Computed values

| crystal | symmetry | functional | result |
|---|---|---|---|
| Hf₄NiGe | No. 97 | r2SCAN meta-GGA | width of hyperbolic range 0.00 eV; mean interband ε2 from 800 to 2500 nm 49 |
| SrLuCuS₃ | No. 63 | r2SCAN meta-GGA | quadrupole coupling size (Lu) 229 MHz; highest NQR line (Lu) 47.2 MHz; field gradient Vzz (Cu) 1.28 ×10²¹ V/m²; field gradient's asymmetry (Cu) 0.84; quadrupole coupling size (Cu) 6.83 MHz; highest NQR line (Cu) 3.79 MHz |